bare a-Al₂O₃, surface Al atom (bonded to 3 O, and to S of the adsorbate; level with the adsorbate-free surface's top heavy atom) beside reacted EtSH (split into C2H5S (on Al) and H (on O)), at a coverage of 0.90/nm²
functional: r2SCAN ΔSCF on r2SCAN+rVV10 geometries
remark: its lab check passed, but had no case like this; one small patch, and a learned potential made the glass; its calibration, in a metal, may not carry over; other products may be lower
Al 2p3/2 core-level binding energy (CLBE, from the surface's pre-adsorption vacuum level, aligned to one measured peak): 79.33 eV

uncovered (111) face of aluminum, surface Al atom (bonded to 9 Al, and to Pt of the adsorbate; 0.2 Å above the adsorbate-free surface's top heavy atom) beside reacted Pt(MeCp)Me3 (split into C3H9Pt (on Al) and C6H7 (on Al)), at a coverage of 0.91/nm²
functional: RPBE ΔSCF on r2SCAN+rVV10 geometries
remark: its lab check passed, but had no case like this; other products may be lower
Al 2p3/2 core-level binding energy relative to EF (calibrated against one experimental peak): 73.11 eV
Al 2p3/2 BE shift from the substrate signal: 0.47 eV